Simulation summary

With r²SCAN+D3(BJ)-ATM, we obtain for a C-for-N substitution (5-fold site) in Ge2Li4N6Sr3 in C2/m (1-in-18 replacement) a calculated widest gap near the Fermi level of 1.742 eV and a calculated gap between filled and empty levels of 0.832 eV.
Calculations on a (10-11) film of SrZn2 (about 14 Å thick) with HSE06 hybrid DFT yield a work function of 2.58 eV.